{"formula": "InGaZnO4 quenched into the amorphous state at 270 K ps⁻¹", "case": "O atom (bonded to 2 In and 1 Ga; 3.20 Å from the defect) at interstitial H (charge +1; as a hydroxyl; nearest metals Ga at 2.4 Å, Ga at 2.6 Å, In at 2.7 Å, In at 2.8 Å and Ga at 2.9 Å)", "xc": "r2SCAN meta-GGA", "remark": "such values missed their lab check; a learned potential made the glass; the sign means little, as η is near 1", "¹⁷O quadrupole coupling C_Q (eQV_zz/h) [MHz]": 4.45, "EFG asymmetry parameter η": 0.98}